Simulation summary

| Crystal | Space group | Case | Functional | Remark | Result |
|---|---|---|---|---|---|
| HfTa4Nb5 | P4/mmm | (101) surface, 6.4 Å film | rev-vdW-DF2 | - | vacuum work function 4.02 eV |
| Hf2 S8 Sn1 Ti1 | C2/m | 2D slab, 2L | r²SCAN | - | CBM depth below vacuum 5.80 eV |
| Ba2CuGeSi2 | Fmmm | neutral Ge-on-Si antisite, 24-atom cell, from the pure elements | r²SCAN | - | defect formation enthalpy ΔH_f -0.19 eV |
| Au1 In8 Y2 | P4/mmm | neutral missing indium atom (VIn) (site 1 of 3), 33-atom supercell | r²SCAN | - | D(E) averaged from about 0.4 eV below to about 0.4 eV above E_F 0.379 states/eV per atom |
| Al3 Cu2 Sr1 | Cmcm | neutral boron at an interstitial site (B_i), 24-atom supercell | GGA-PBEsol | - | D(E) averaged from about 0.4 eV below to about 0.4 eV above E_F 0.326 states/eV per atom |
| Au1 Cu1 O2 | I4122 | - | PBEsol+DMFT | - | largest lasting magnetic moment of any d shell in the paramagnetic regime 0.000 μB; maximum instantaneous local moment of a d shell 0.228 μB |
| Pt2 Se3 Te3 Ti1 | P3m1 | tellurium-site phosphorus (PTe) (site 1 of 3), 1 out of 12 | BEEF-vdW | doubtful: it includes the strain energy of another functional's geometry | substitution energy E_sub 0.51 eV |
| Mg1 N5 Ti4 | Immm | (010) surface plane, 8.4-Å-thick slab | GGA-PBEsol | - | D(E) averaged from about 0.2 eV below to about 0.2 eV above E_F 0.303 states/eV per atom |